r2SCAN+rVV10 on rev-vdW-DF2 geometries gives an ordered monolayer of the thiol C10H5F17S (R-SH → RS* + ½ H2, R = 1H,1H,2H,2H-perfluorodecyl) on bare Cu(111) (3.64 molecules per nm², 2 per cell) (remark: not checked against measurements; without the metal adatoms that real thiolates bind) a grafting energy per molecule from the vapour onto the ungrafted surface (favourable when negative) of -2.17 eV.

BEEF-vdW on rev-vdW-DF2 geometries predicts that an ordered monolayer of the thiol C4H10S (R-SH → RS* + H*, R = butyl, H* on a surface anion) on bare Cu2O(111) (4.84 molecules per nm², 3 per cell) (remark: not checked against measurements; a non-stoichiometric surface may be more stable; the molecules pull a cation off the surface, and may etch it) has a grafting energy per molecule from the vapour onto the ungrafted surface (favourable when negative) of -1.66 eV.

rev-vdW-DF2 predicts that an ordered monolayer of the amine C18H39N (R-NH2 → RNH2*, R = octadecyl) on bare TiN(100) surface (grafting density 3.74 molecules/nm², 1 per simulation cell) (remark: not checked against measurements) has a grafting energy per molecule from the vapour onto the ungrafted surface (favourable when negative) of -2.31 eV, an area-normalised energy of reaction between the uncoated substrate and the vapour (negative when exothermic) of -8.6 eV/nm² and a bare-surface work function Φ_0 of 3.20 eV.

rev-vdW-DF2 predicts that an ordered monolayer of the phosphonic acid C11H25O3P (R-PO(OH)2 → RPO3H* + H*, R = undecyl, H* on a surface anion) on anatase-type TiO2 with a clean exposed (101) plane (grafting density 5.17 molecules/nm², 2 per simulation cell) (remark: not checked against measurements; protons moved, so the layer isn't quite the equation's product) has a grafting energy per molecule from the vapour onto the ungrafted surface (favourable when negative) of -2.73 eV and an area-normalised energy of reaction between the uncoated substrate and the vapour (negative when exothermic) of -14.1 eV/nm².

r2SCAN+rVV10 on rev-vdW-DF2 geometries predicts that an ordered monolayer of the phosphonic acid C11H23O3P (R-PO(OH)2 → RPO3H* + H*, R = undec-10-enyl, H* on a surface anion) on clean (0001) facet of α-phase Al2O3 (grafting density 5.11 molecules/nm², 1 per simulation cell) (remark: not checked against measurements; protons moved, so the layer isn't quite the equation's product; includes a rearrangement of the surface) has a grafting energy per molecule from the vapour onto the ungrafted surface (favourable when negative) of -4.54 eV.

r2SCAN+rVV10 on rev-vdW-DF2 geometries predicts that an ordered monolayer of the amine C6H7N (R-NH2 → RNH2*, R = phenyl) on unmodified molybdenum (110) (grafting density 3.58 molecules/nm², 1 per simulation cell) (remark: not checked against measurements) has a grafting energy per molecule from the vapour onto the ungrafted surface (favourable when negative) of -1.65 eV and a bare-surface work function Φ_0 of 4.76 eV.

rev-vdW-DF2 gives an ordered monolayer of the sulfonic acid C12H26O3S (R-SO3H → RSO3* + ½ H2, R = dodecyl) on unmodified ruthenium (0001) (grafting density 3.97 molecules/nm², 1 per simulation cell) (remark: not checked against measurements) a grafting energy per molecule from the vapour onto the ungrafted surface (favourable when negative) of -2.69 eV, an area-normalised energy of reaction between the uncoated substrate and the vapour (negative when exothermic) of -10.7 eV/nm² and a bare-surface work function Φ_0 of 5.34 eV.

rev-vdW-DF2 gives an ordered monolayer of the thiol C8H18S (R-SH → RS* + H*, R = octyl, H* on a surface anion) on bare m-HfO2(001) surface (grafting density 2.53 molecules/nm², 2 per simulation cell) (remark: not checked against measurements; includes a rearrangement of the surface) a grafting energy per molecule from the vapour onto the ungrafted surface (favourable when negative) of -2.14 eV and an area-normalised energy of reaction between the uncoated substrate and the vapour (negative when exothermic) of -5.4 eV/nm².

rev-vdW-DF2 gives an ordered monolayer of the thiol C4H10S (R-SH → RS* + ½ H2, R = butyl) on unmodified rhodium (111) (grafting density 4.02 molecules/nm², 1 per simulation cell) (remark: not checked against measurements) a grafting energy per molecule from the vapour onto the ungrafted surface (favourable when negative) of -2.25 eV, an area-normalised energy of reaction between the uncoated substrate and the vapour (negative when exothermic) of -9.0 eV/nm² and a bare-surface work function Φ_0 of 5.46 eV.

rev-vdW-DF2 predicts that an ordered monolayer of the phosphonic acid C12H27O3P (R-PO(OH)2 → RPO3* + H2, R = dodecyl) on unmodified gold (111) (grafting density 4.58 molecules/nm², 1 per simulation cell) (remark: not checked against measurements; without the herringbone reconstruction) has a grafting energy per molecule from the vapour onto the ungrafted surface (favourable when negative) of 0.35 eV, an area-normalised energy of reaction between the uncoated substrate and the vapour (negative when exothermic) of 1.6 eV/nm² and a bare-surface work function Φ_0 of 5.44 eV.

r2SCAN+rVV10 on rev-vdW-DF2 geometries predicts that an ordered monolayer of the alcohol C4H10O (R-OH → RO* + ½ H2, R = butyl) on unmodified tungsten (110) (grafting density 4.72 molecules/nm², 1 per simulation cell) (remark: not checked against measurements) has a grafting energy per molecule from the vapour onto the ungrafted surface (favourable when negative) of -1.80 eV and a bare-surface work function Φ_0 of 5.02 eV.

r2SCAN+rVV10 on rev-vdW-DF2 geometries gives an ordered monolayer of the phosphonic acid C2H7O3P (R-PO(OH)2 → RPO3H* + ½ H2, R = ethyl) on unmodified cobalt (0001) (grafting density 3.17 molecules/nm², 1 per simulation cell) (remark: not checked against measurements) a grafting energy per molecule from the vapour onto the ungrafted surface (favourable when negative) of -1.84 eV and a bare-surface work function Φ_0 of 5.10 eV.

BEEF-vdW on rev-vdW-DF2 geometries predicts that an ordered monolayer of the carboxylic acid C13H26O2 (R-COOH → RCOO* + ½ H2, R = dodecyl) on bare Ag(111) (4.63 molecules per nm², 1 per cell) (remark: not checked against measurements) has a grafting energy per molecule from the vapour onto the ungrafted surface (favourable when negative) of -0.75 eV and a bare-surface work function Φ_0 of 4.65 eV.

BEEF-vdW on rev-vdW-DF2 geometries predicts that an ordered monolayer of the thiol C4H10S (R-SH → RS* + H*, R = butyl, H* on a surface anion) on bare m-WO3(001) surface (grafting density 1.84 molecules/nm², 1 per simulation cell) (remark: not checked against measurements; protons moved, so the layer isn't quite the equation's product) has a grafting energy per molecule from the vapour onto the ungrafted surface (favourable when negative) of -0.75 eV.

BEEF-vdW on rev-vdW-DF2 geometries gives an ordered monolayer of the phosphonic acid C4H11O3P (R-PO(OH)2 → RPO3H* + H*, R = butyl, H* on a surface anion) on bare monoclinic ZrO2(-111) (2.25 molecules per nm², 1 per cell) (remark: not checked against measurements; protons moved, so the layer isn't quite the equation's product) a grafting energy per molecule from the vapour onto the ungrafted surface (favourable when negative) of -3.07 eV.

optB88-vdW on rev-vdW-DF2 geometries predicts that an ordered monolayer of the silanetriol C12H12O3Si (O-H* + R-Si(OH)3 → O-Si(OH)2R* + H2O, R = biphenyl-4-yl) on (101) face of α-cristobalite (SiO2) bearing 4.9 single silanol groups per square nanometre (grafting density 2.45 molecules/nm², 1 per simulation cell) (remark: not checked against measurements; the silanes aren't cross-linked) has a grafting energy per molecule from the vapour onto the ungrafted surface (favourable when negative) of -1.73 eV.

optB88-vdW on rev-vdW-DF2 geometries predicts that an ordered monolayer of the alkene C4H8 (Ge-H* + R-CH=CH2 → Ge-CH2CH2R*, R = ethyl) on hydrogen-terminated germanium (100) 2×1 surface with one hydrogen atom on every dimer atom (grafting density 3.13 molecules/nm², 1 per simulation cell) (remark: not checked against measurements) has a grafting energy per molecule from the vapour onto the ungrafted surface (favourable when negative) of -1.55 eV.